First-principles data

When the (110) surface plane of orthorhombic SrCaPdGa intermetallic (Amm2, no. 38) (d_slab = 10.7 Å) is calculated with LDA (remark: doubtful: it includes the strain energy of another functional's geometry), the surface energy is 0.79 J/m2. When the (001) surface plane of orthorhombic yttrium indium nitride (Y₂InN) (Cmcm, no. 63) (d_slab = 7.2 Å) is calculated with HSE06, the density of states within about 0.2 eV of the Fermi level is 0.534 states/eV per atom.